DFT results

crystal	symmetry	case	functional	result
Zn₂PN₃	#36	substitutional selenium impurity at the nitrogen site (SeN) (next to 1 P), substituted fraction x = 1/18	MS-B86bl	total magnetic moment per cell 0.999 Bohr magnetons; highest spin moment of any atom 0.181 Bohr magnetons
CuGeAsSe	#160	-	PBEsol	frequency of the lowest Γ-point optical mode (negative values denote imaginary frequencies) 52.42 cm^-1